Simulation summary

Calculations on N migration by the interstitial mechanism in InP (zinc-blende, charge +1, unpaired electrons: 2) with CCSD(T) embedded in RPA+ (remark: If the spin changes on the way, to 0 unpaired electrons, the barrier in r2SCAN could be as low as 1.08 eV; If the spin changes on the way, to 0 unpaired electrons, the barrier in HSE06 could be as low as 1.18 eV; The program warned of gap_may_close; The region's orbitals weren't clearly set apart from the rest in both structures, so the two regions may not be alike; The program warned of embedding_orbital_count_uncertain and gap_may_close) yield a migration energy barrier for 3D percolation of 1.56 eV.
With r²SCAN, we obtain for a (101)-oriented orthorhombic MgB12C2 surface (top layer MgC2, then 4 B) an energy of filled surface states above the top of the valence band of 0.31 eV, an unoccupied surface-state depth (Ec − Ess) of 1.08 eV and a mean of the two principal surface stresses (tension positive) of -3.2 N/m.